With RPBE-D3(0) on r2SCAN+rVV10 geometries, we obtain for free-standing monolayer h-BN with a single B vacancy (in a periodic sheet of 71 atoms) a M_tot (spin) of 1 Bohr magnetons, a size of the largest atomic moment that opposes the main one (in its PAW sphere) of 0.42 μB and a size of the largest atomic moment (in its PAW sphere) of 0.53 μB.